Simulation summary

r2SCAN run on Hf15MoC16 in R-3m finished: net magnetization = 0.0 μB per atom
r2SCAN run on Ta2TeO8 in P21/c finished: net magnetization = 0.0 μB per atom
r2SCAN run on Be18ScHf17NbTe18 in Pmm2 finished: net magnetization = 0.0 μB per atom
r2SCAN run on antiperovskite MnFe3N finished: net magnetization = 2.3 μB per atom
r2SCAN run on Co9Ga8Sb2 in C2/m finished: net magnetization = 0.0 μB per atom
r2SCAN run on CoReN2 in P-6m2 (remark: the magnetic order is undecided) finished: net magnetization = 0.5 μB per atom
PBEsol run on cubic barium tin oxide finished: net magnetization = 0.0 μB per atom
r2SCANh run on Ag23CuS8Br8 in Cm finished: net magnetization = 0.0 μB per atom
r2SCAN run on Nd2Ir2O7 in Fd-3m (remark: 4f moments left out) finished: net magnetization = 0.0 μB per atom
r2SCAN+rVV10 run on SnSi4 in I41/a finished: net magnetization = 0.0 μB per atom
HSE06 run on Ca2Ge7O16 in P-4b2 finished: net magnetization = 0.0 μB per atom
r2SCAN run on HfNiAs in P63/mmc finished: net magnetization = 0.0 μB per atom
r2SCAN+rVV10 run on Mg2(O2)Cl2 in P-3m1 finished: net magnetization = 0.0 μB per atom
r2SCAN run on CaPd3 in P63/mmc finished: net magnetization = 0.0 μB per atom
r2SCAN run on NaMg2Hf2Ta11 in P4/mmm finished: net magnetization = 0.0 μB per atom
r2SCAN run on Ge5Se4S in C2/m finished: net magnetization = 0.0 μB per atom
r2SCAN run on Ba2Ti3TaAs4O2 in Pmma finished: net magnetization = 0.0 μB per atom
HSE06 run on Cs2NaLaH6 in Fm-3m finished: net magnetization = 0.0 μB per atom
r2SCAN run on ZnNb4S8 in F-43m finished: net magnetization = 0.0 μB per atom
r2SCAN run on TiPtAl in Pnma finished: net magnetization = 0.0 μB per atom
HSEsol run on Sr3LuGaO6 in R-3c finished: net magnetization = 0.0 μB per atom
r2SCAN run on Cu2NiSn in Pmmn finished: net magnetization = 0.0 μB per atom
r2SCAN+rVV10 run on Na10YSb9Te20 in C2/c finished: net magnetization = 0.0 μB per atom
r2SCAN run on CsInO2 in Pna21 finished: net magnetization = 0.0 μB per atom
r2SCAN run on Pt15MoS16 in I-4 finished: net magnetization = 0.0 μB per atom
r2SCAN run on Ti2FeCo3GaGe in R3m finished: net magnetization = 0.0 μB per atom
r2SCAN+rVV10 run on wurtzite-kesterite AZTS finished: net magnetization = 0.0 μB per atom
r2SCAN+rVV10 run on Sr3PbSe4 in I4/mmm finished: net magnetization = 0.0 μB per atom
r2SCAN run on Si4O7Te in P-3m1 finished: net magnetization = 0.0 μB per atom
r2SCAN run on CaPtSiO5 in Pbam finished: net magnetization = 0.0 μB per atom
r2SCAN run on Y2Co17 in P63/mmc finished: net magnetization = 1.5 μB per atom; vs experimental value: saturation moment per atom 1.47 μB (Th2Ni17 type, 4.2 K)
r2SCAN run on YFeSi in Pnma finished: net magnetization = 0.0 μB per atom